PbBa (Cmcm) was studied in PBE, where its magnetic moment equals 0.00 Bohr magnetons per atom.

Within r2SCAN, Ca3YNi6 (Amm2) is found to have a magnetic moment of 0.00 Bohr magnetons per atom.

Within r2SCAN, Ga2Pd3Ba (P6/mmm) is found to have a magnetic moment of 0.00 Bohr magnetons per atom.

K2AsF5 (Cmcm) was studied in r2SCAN, where its magnetic moment equals 0.00 Bohr magnetons per atom.

Within r2SCAN+rVV10, WO3 (I-42d) is found to have a magnetic moment of 0.00 Bohr magnetons per atom.

Co3Th3Sb4 (I-43d) was studied in r2SCAN+rVV10, where its magnetic moment equals 0.30 Bohr magnetons per atom.

Within r2SCAN, SrSO4 (I-42m) is found to have a magnetic moment of 0.00 Bohr magnetons per atom.

Within PBE, Ni4Cs2As3P (P4mm) is found to have a magnetic moment of 0.00 Bohr magnetons per atom.

Within r2SCAN, TaCeC2 (Pmmn) (remark: the magnetic order is undecided) is found to have a magnetic moment of 0.17 Bohr magnetons per atom.

Within r2SCAN, HgCa26S27 (Fm-3m) is found to have a magnetic moment of 0.00 Bohr magnetons per atom.

Within HSE06+D3, Cs2S (P-3m1) is found to have a magnetic moment of 0.00 Bohr magnetons per atom.

Within r2SCAN+rVV10, BeZnSe2 (Pna21) is found to have a magnetic moment of 0.00 Bohr magnetons per atom.

CaGeCl6 (P312) was studied in vdW-DF-cx, where its magnetic moment equals 0.00 Bohr magnetons per atom.

Within r2SCAN, TaCdF7 (Imma) is found to have a magnetic moment of 0.00 Bohr magnetons per atom.

TiSiSe (Pnma) was studied in r2SCAN+rVV10, where its magnetic moment equals 0.00 Bohr magnetons per atom.

Within r2SCAN, CdKAs (P4/nmm) is found to have a magnetic moment of 0.00 Bohr magnetons per atom.

HfCaCsF7 (Cmcm) was studied in r2SCAN, where its magnetic moment equals 0.00 Bohr magnetons per atom.

Within r2SCAN+D4, AsOCl (P4/nmm) is found to have a magnetic moment of 0.00 Bohr magnetons per atom.

AuSc2 (Pnma) was studied in r2SCAN, where its magnetic moment equals 0.00 Bohr magnetons per atom.

In2Tm (Cmmm) was studied in r2SCAN (remark: 4f moments left out), where its magnetic moment equals 0.00 Bohr magnetons per atom.

Within r2SCAN, Pd2IrSc3Sm3 (P-62m) (remark: 4f moments left out) is found to have a magnetic moment of 0.00 Bohr magnetons per atom.

Li2CdCl4 (Pbam) was studied in r2SCAN+rVV10, where its magnetic moment equals 0.00 Bohr magnetons per atom.

InTeBr (P21/c) was studied in r2SCAN+rVV10, where its magnetic moment equals 0.00 Bohr magnetons per atom.

CuLiTe (P4/nmm) was studied in r2SCAN+D4, where its magnetic moment equals 0.00 Bohr magnetons per atom.

Lu2MgTe4 (Fd-3m) was studied in r2SCAN+rVV10, where its magnetic moment equals 0.00 Bohr magnetons per atom.

Within r2SCAN, Th3PoO8 (Pm-3m) is found to have a magnetic moment of 0.00 Bohr magnetons per atom.

Y2O5C (C2/c) was studied in r2SCAN, where its magnetic moment equals 0.00 Bohr magnetons per atom.

Within r2SCAN, Pr3Pd6Ga2 (Immm) (remark: 4f moments left out) is found to have a magnetic moment of 0.00 Bohr magnetons per atom.

Within r2SCAN+rVV10, ThOI2 (C2/m) is found to have a magnetic moment of 0.00 Bohr magnetons per atom.

Within r2SCAN+rVV10, CdI2O6 (Cmc21) is found to have a magnetic moment of 0.00 Bohr magnetons per atom.

Within PBE, Ga2Ir2Ba (I4/mmm) is found to have a magnetic moment of 0.00 Bohr magnetons per atom.

K2SnWO6 (Fm-3m) was studied in r2SCAN, where its magnetic moment equals 0.00 Bohr magnetons per atom.